Task: estimate the r2SCAN+rVV10 result for a film of AlN(10-10) [P63mc] on 4H SiC(10-10), lattice match 2.
Answer: work of interfacial separation 2.67 J/m^2, minimum interfacial distance 1.77 Å and interface dipole potential step ΔV -0.299 eV

Task: estimate the r2SCAN+rVV10 result for a film of MgF2(100) [P42/mnm] on CaO(100) [Fm-3m].
Answer: work of interfacial separation 0.309 J/m^2, minimum interfacial distance 2.50 Å and interface dipole potential step ΔV 0.558 eV

Task: estimate the r2SCAN+rVV10 result for a film of CdCl2(0001) [R-3m] on Bi2Te3(0001) [R-3m].
Answer: work of interfacial separation 0.180 J/m^2, minimum interfacial distance 3.67 Å and interface dipole potential step ΔV -0.0108 eV

Q: What does r2SCAN+rVV10 give for a film of InN(10-10) [P63mc] on Si(110) [Fd-3m]?
A: The work of interfacial separation is 2.47 J/m^2, the minimum interfacial distance is 1.78 Å and the interface dipole potential step ΔV is -0.753 eV.